DFT (r2SCAN) gives Fe4ScSi2 (Pnnm, #58) a magnetic moment per atom of 0.00 μB/atom.
r²SCAN+rVV10 gives S2Te (R-3m, #166) a magnetic moment per atom of 0.00 μB/atom.
DFT (r2SCAN) predicts that HfPdH (P4/nmm) has a magnetic moment per atom of 0.00 μB/atom.
DFT (r2SCAN) predicts that H6LaNaRu (F-43m, #216) has a magnetic moment per atom of 0.00 μB/atom.